DFT results

With DFT-r2SCAN, we obtain for InRh2Nb2 (I4/mmm) a density of states within about 0.2 eV of the Fermi level of 0.936 states/eV per atom.
Calculations on CsTcCl6 (R-3m) with DFT-r2SCAN yield a density of states within about 0.2 eV of the Fermi level of 1.282 states/eV per atom.
With DFT (LDA), we obtain for PtLaGeSi (Cmcm) a density of states within about 0.2 eV of the Fermi level of 0.358 states/eV per atom.
With BLYP, we obtain for Al3CoW2 (R-3m) ((0001)-plane biaxial strain: +1.5%) a density of states within about 0.2 eV of the Fermi level of 0.309 states/eV per atom.
Calculations on NiCoSi2 (P2_1) ((010)-plane biaxial strain: +3.6%) with DFT-r2SCAN (remark: doubtful: the average over energy may be far from the value at the Fermi level itself, and can even change the other way) yield a density of states within about 0.2 eV of the Fermi level of 0.394 states/eV per atom.
Calculations on ZnPtSn (F-43m) with r²SCAN+rVV10 yield a density of states within about 0.2 eV of the Fermi level of 0.357 states/eV per atom and a mean Fermi velocity of 11.58 10⁵ m/s.
Calculations on TiMoReSe6 (Cm) with SCAN yield a density of states within about 0.2 eV of the Fermi level of 0.227 states/eV per atom.
Calculations on BiPu4N3 (Pm-3m) with DFT-r2SCAN yield a density of states within about 0.2 eV of the Fermi level of 1.202 states/eV per atom, a spin polarisation near the Fermi level of 99.22 % and a largest spin moment on one atom of 4.751 μB.
With DFT (LDA), we obtain for L12 TiCo3 (Pm-3m) (+1.5% biaxial strain in the (110) plane) a density of states within about 0.2 eV of the Fermi level of 1.414 states/eV per atom, a mean Fermi velocity of 2.354 10⁵ m/s and a largest spin moment on one atom of 0.004 μB.
With HISS, we obtain for Ni2Mo5 (C2/m) (under 9 GPa) a density of states within about 0.2 eV of the Fermi level of 0.482 states/eV per atom.
Calculations on CuRh8 (I4/mmm) (under 16 GPa) with MS2 yield a density of states within about 0.2 eV of the Fermi level of 1.467 states/eV per atom.
With HSE06+D3(BJ), we obtain for SbS2H (R3m) a density of states within about 0.2 eV of the Fermi level of 0.497 states/eV per atom and a mean Fermi velocity of 5.024 10⁵ m/s.
With DFT (LDA), we obtain for VHfTi2N4 (R3m) a density of states within about 0.2 eV of the Fermi level of 0.502 states/eV per atom.
Calculations on CoAu2Nb (P4/mmm) (lattice parameters set to NbIr2Co values) with DFT-r2SCAN yield a density of states within about 0.2 eV of the Fermi level of 0.989 states/eV per atom, a mean Fermi velocity of 2.811 10⁵ m/s, a spin polarisation near the Fermi level of 51.86 % and a largest spin moment on one atom of 1.689 μB.
With revTPSS, we obtain for W2SeTe3 (Pm) ((001)-plane biaxial strain: +0.75%) a density of states within about 0.2 eV of the Fermi level of 0.213 states/eV per atom.
With DFT-HSE06, we obtain for CuPt6Zr (P4/mmm) (under 16 GPa) a density of states within about 0.2 eV of the Fermi level of 0.558 states/eV per atom.
Calculations on InFe4Ti (F-43m) with r²SCAN+rVV10 (remark: doubtful) yield a density of states within about 0.2 eV of the Fermi level of 0.751 states/eV per atom, a spin polarisation near the Fermi level of -29.92 % and a largest spin moment on one atom of 2.399 μB.
With SOGGA11, we obtain for MgScIn6 (P4/mmm) a density of states within about 0.2 eV of the Fermi level of 0.601 states/eV per atom.
Calculations on Ti2FeSi2 (P4/mbm) ((100)-plane biaxial strain: +1%) with DFT-PBEsol yield a density of states within about 0.2 eV of the Fermi level of 0.633 states/eV per atom, a spin polarisation near the Fermi level of -14.27 %, a largest spin moment on one atom of 0.874 μB, an energy relative to the unstrained cell of 2.152 meV/atom and a mean in-plane stress, positive in tension of 2.803 GPa.
Calculations on TiAuAl (P63/mmc) (+1.5% biaxial strain in the (10-10) plane, other dimensions held) with DFT-HSE06 yield a density of states within about 0.2 eV of the Fermi level of 0.574 states/eV per atom, an energy relative to the unstrained cell of 7.001 meV/atom and a mean in-plane stress, positive in tension of 4.555 GPa.
With vdW-DF3-opt2, we obtain for Pt2In3 (P-3m1) (-4.5% uniaxial strain along [0001]) a density of states within about 0.2 eV of the Fermi level of 0.247 states/eV per atom.
Calculations on a 2D sheet of ReWSeS3 with TASK yield a density of states within about 0.2 eV of the Fermi level of 0.488 states/eV per atom.
With DFT-PBEsol, we obtain for Ti2Nb2MoNi (P4mm) (+3% biaxial strain in the (110) plane, other dimensions held) a density of states within about 0.2 eV of the Fermi level of 1.092 states/eV per atom, an energy relative to the unstrained cell of 29.48 meV/atom and a mean in-plane stress, positive in tension of 9.573 GPa.
Calculations on VRuCoGa (P4mm) with AM05 yield a density of states within about 0.2 eV of the Fermi level of 0.961 states/eV per atom, a mean Fermi velocity of 1.555 10⁵ m/s, a spin polarisation near the Fermi level of 32.15 % and a largest spin moment on one atom of 0.601 μB.
Calculations on BaCuTe2 (P4/nmm) (+0.5% biaxial strain in the (001) plane) with rVV10 yield a density of states within about 0.2 eV of the Fermi level of 0.257 states/eV per atom.
Calculations on Nb2Si3C5 (I-4m2) ((001)-plane biaxial strain: -1.2%) with DFT-PBEsol yield a density of states within about 0.2 eV of the Fermi level of 0.259 states/eV per atom, an energy relative to the unstrained cell of 3.675 meV/atom and a mean in-plane stress, positive in tension of -4.118 GPa.
Calculations on Au6PdV (C2/m) with DFT-PBEsol yield a density of states within about 0.2 eV of the Fermi level of 0.763 states/eV per atom, a spin polarisation near the Fermi level of 42.41 % and a largest spin moment on one atom of 1.946 μB.
Calculations on Cu5AgRu2 (P3m1) (-1.5% [0001] uniaxial strain) with vdW-DF-cx yield a density of states within about 0.2 eV of the Fermi level of 0.810 states/eV per atom.
Calculations on NiPdCa (Imma) with HISS yield a density of states within about 0.2 eV of the Fermi level of 0.278 states/eV per atom.
With AM05, we obtain for InLi2CuF6 (R3) a density of states within about 0.2 eV of the Fermi level of 0.798 states/eV per atom.
Calculations on Co3PdSiGe3 (Cm) ((100)-plane biaxial strain: -2.4%) with HLE17 yield a density of states within about 0.2 eV of the Fermi level of 0.510 states/eV per atom.
Calculations on Zr2HfSTe5 (Cm) ((001)-plane biaxial strain: -0.5%) with rev-vdW-DF2 yield a density of states within about 0.2 eV of the Fermi level of 0.260 states/eV per atom, an energy relative to the unstrained cell of 0.284 meV/atom and a mean in-plane stress, positive in tension of -0.266 GPa.